First-principles data

Formula; Symmetry; Method; ρ [g/cc]; Average nearest-neighbor distance [Å]; Length of lattice vector a [Å]; Al-site bond length averaged over the 6 nearest neighbours [Å]
Cs2KAlI6; Fm-3m; r²SCAN; 3.991; 3.135; 12.21; 2.766